We ran OFR2 on SrAg<sub>2</sub>Sn<sub>2</sub> (P4/nmm, tetragonal) and found that its calculated bandgap energy is 0.0 eV.